Calculated properties

RPBE//r2SCAN+rVV10 gives the etch step (*Ge)GeBr3 + Br(g) → *Ge• + GeBr4(g) (Br• breaking the last Ge-Ge back bond; once the site has reacted with 2 HBr) on Ge(100)-(2×1):H with one H on each dimer atom (1.28 nm² supercell) (remark: r2SCAN+rVV10 missed its lab check on barriers; a barrierless path may exist; its electronic state is in doubt; semilocal DFT tends to lower or remove radicals' barriers; without the halogen atom's spin-orbit coupling) a saddle-point energy relative to the separated reactants of -0.28 eV.
r2SCAN on r2SCAN+rVV10 geometries predicts that a C atom (bonded to H, N and C; one of 2 alike) of intact adsorbed pyridine on hydroxylated monoclinic HfO2(-111), with 2.3 terminal OH, 2.3 bridging OH and 2.3 H2O per nm² (coverage 0.76 per nm²) has a Bader charge on C in the ground state of 0.53 e, a Bader charge on core-ionised C, counting the hole's positive charge of -0.71 e, a ΔN_Bader of the adsorbate (core-hole state minus ground state, overestimates charge transfer) of 0.15 and a CLS_max − CLS_min for C 1s over like atoms (initial state) of 0.09 eV.
harmonic transition-state theory on rev-vdW-DF2 predicts that Si3H8* → SiH3SiHSiH3* + H* on Si-terminated NbSi2(10-12) with 13.7 Si/nm² preadsorbed (supercell area of 1.53 nm²) (remark: this method missed its lab check on clean surfaces' barriers; the layer has a lower arrangement that the search missed) has a log10 of the forward rate coefficient in s⁻¹ at 200 °C of 6.3, a log10 of the forward rate coefficient in s⁻¹ at 300 °C of 7.3, a log10 of the forward rate coefficient in s⁻¹ at 400 °C of 7.9, a log10 k_b (s⁻¹ per site, unit coverages) at 300 °C of -0.2 and a log10 of the reactive sticking coefficient at 300 °C of -4.1.
harmonic transition-state theory on rev-vdW-DF2 gives the reaction Ir(C2H4)2(acac)* → Ir(C2H4)2* + acac* on Ir(111) precovered with 23.0 B per nm² (1.61 nm² cell, acac: acetylacetonate) (remark: this method missed its lab check on clean surfaces' barriers; the layer has a lower arrangement that the search missed; the barrier may be too high, as the path starts above the reactants' lowest state; the search may have missed a lower arrangement of the layer; the saddle is mainly another motion than the bond's breaking; may be too fast, as any rise to the separated fragments isn't counted) a log10 of the forward rate coefficient in s⁻¹ at 200 °C of 7.0, a log10 of the forward rate coefficient in s⁻¹ at 300 °C of 8.2, a log10 of the forward rate coefficient in s⁻¹ at 400 °C of 9.1 and a log10 of the reactive sticking coefficient at 300 °C of 0.0.